{"formula": "S", "sg": "P4_12_12", "case": "pressure: 4 GPa", "xc": "optB88-vdW", "ΔH relative to P42/mnm [meV per atom]": -0.96}
{"formula": "ZrNbMn2Ge2", "sg": "P4mm", "xc": "v2-sregTM", "electronic DOS in a window of about ±0.2 eV centered on the Fermi energy [states/eV per atom]": 0.527, "degree of spin polarisation around EF [%]": -29.60, "largest local spin magnetic moment μ_spin [μB]": 2.272}
{"formula": "ZnSiO3", "sg": "R-3c", "xc": "r²SCAN", "hole conductivity effective mass (directional harmonic mean) [m₀]": 2.028}
{"formula": "Mo5Ni2", "sg": "C2/m", "case": "pressure: 6 GPa", "xc": "r²SCAN", "unit-cell parameter a [Å]": 12.32, "b lattice parameter [Å]": 2.585, "cell length c [Å]": 6.682, "D_calc [g/cc]": 10.13, "average nearest-neighbor distance [Å]": 2.571, "min. Mo–1NN distance [Å]": 2.568}
{"formula": "VRhCoNi", "sg": "Pmmm", "xc": "MACE-MPA-0 (machine-learned potential)", "remark": "without LO-TO splitting", "highest optical phonon frequency at Γ [1/cm]": 264}
{"formula": "ZnSnBi2", "sg": "Fm-3m", "xc": "HSE06", "theoretical band-gap energy [eV]": 0.00}
{"formula": "CrNi6Sn", "sg": "P4/mmm", "xc": "MS0", "magnetic moment [μ_B/atom]": 0.65}
{"formula": "C20H10N2", "sg": "P-1", "case": "pressure: 3 GPa", "xc": "HSE06+D3(BJ)", "theoretical band-gap energy [eV]": 1.27}